MgTi3N4 (magnesium titanium nitride) (Pm-3m) (spin-orbit: if heavy) was studied in DFT-r2SCAN, where its r2SCAN resistivity of a square wire of width 8 nm at room temperature, including any spin-orbit correction equals 30.3 micro-ohm cm. Mg4PdCu intermetallic (I422) (spin-orbit: if heavy) was studied in DFT-r2SCAN, where its r2SCAN resistivity of a square wire of width 8 nm at room temperature, including any spin-orbit correction equals 18.7 micro-ohm cm. Within DFT-r2SCAN, LiAg2O3 (lithium silver oxide) (Pmmn) (spin-orbit: if heavy) is found to have a r2SCAN resistivity of a square wire of width 8 nm at room temperature, including any spin-orbit correction of 13.7 micro-ohm cm. Within DFT-r2SCAN, MoN (P-6m2) (spin-orbit: if heavy) is found to have a r2SCAN resistivity of a square wire of width 8 nm at room temperature, including any spin-orbit correction of 22.2 micro-ohm cm.